DFT results

| compound | symmetry | system | functional | result |
|---|---|---|---|---|
| W2TeMoO12 | Pmmm | - | PBEsol | longest Te–neighbour distance in the first coordination sphere 1.906 Å |
| MoWN$_2$ | P3m1 | (0001) biaxial strain, ε = -3% | PET-OMat-S (machine-learned potential) | strain energy per atom 46.14 meV atom⁻¹; avg. in-plane stress (+ = tension) -25.28 GPa |